Computed values

Q: What does HSE06+D3 give for C4H5N3O2 [P1] (P = 6 GPa)?
A: The maximum distance from C to its first-shell neighbors is 1.392 Å and the ΔV/V is -19.54 %.

Q: What does r²SCAN give for ordered Ga2.5Al0.5N2P [R3]?
A: The lattice parameter along the a axis is 5.876 Å, the unit-cell parameter c is 16.75 Å, the density is 4.908 g/cm^3 and the avg. NN distance rNN is 2.023 Å.

Q: What does r²SCAN+D3(BJ) give for C28H24N2O4S4 [P-1] (at 2 GPa)?
A: The maximum distance from C to its first-shell neighbors is 1.478 Å.

Q: What does GGA-PBEsol give for Sn2GePb5 [Imm2] (remark: without LO-TO splitting)?
A: The highest-frequency Γ mode without LO–TO splitting is 170 1/cm.

Task: estimate the HSE result for MgCd5Te6 [C222].
Answer: theoretical band gap Eg 1.78 eV

Q: What does LDA give for Fe6ZnSi [R-3m] (remark: doubtful: it includes the strain energy of another functional's geometry)?
A: The heat of formation is -0.11 eV atom⁻¹.

Q: What does optB86b-vdW give for Ba2IrO6 [Fm-3m] ((110) in-plane biaxial strain of +1.5%)?
A: The electronic DOS in a window of about ±0.2 eV centered on the Fermi energy is 0.640 states/eV per atom.

Q: What does HSE give for YBO2Se [Cmc21] (+1.2% uniaxial strain along [010])?
A: The average electron effective mass is 2.04 m₀.

Q: What does LDA give for Hg5Cu3 [P4/mmm] (remark: doubtful: it relaxed to a cell whose proportions differ from the given one's by over 8%)?
A: The V/N is 16.7 A^3/atom.

Q: What does r²SCAN give for IrSn4 [P3_121]?
A: The bulk elastic modulus is 90 GPa.

Q: What does MS1 give for MoRuIrO6 [P3m1]?
A: The magnetic moment per atom is 0.21 μB per atom.

Q: What does r²SCAN+D3(BJ) give for Mo2S2SeTe [P3m1] (-3% biaxial strain in the (0001) plane) (remark: without LO-TO splitting)?
A: The highest-frequency Γ mode without LO–TO splitting is 448 1/cm.